formula & symmetry & case & theory & result \\
\hline
HfSeTe & P3m1 & - & PBE+D3(BJ) & electronic density of states near the Fermi level (within about 0.2 eV) 0.220 states/eV per atom; average electron speed at the Fermi level 4.166 10⁵ m/s \\
LaSe & Fm-3m & on the lattice of LaS & DFT-PBEsol & electronic density of states near the Fermi level (within about 0.2 eV) 0.504 states/eV per atom; average electron speed at the Fermi level 7.891 10⁵ m/s; polarization-averaged intraband plasma energy 6.099 eV; mean ρ_0 × λ over crystal directions 10.96 10⁻¹⁶ Ω m² \\